compound & space group & functional & bulk modulus [GPa] \\
\hline
BaSr$_{2}$ZnSi$_{2}$O$_{8}$ & P$\bar{3}$m1, no. 164 & vdW-DF3-opt2 & 110 \\
La$_{2}$PdPtIn$_{2}$Ga$_{4}$ & C222, no. 21 & MACE-MPA-0 (machine-learned potential) & 81 \\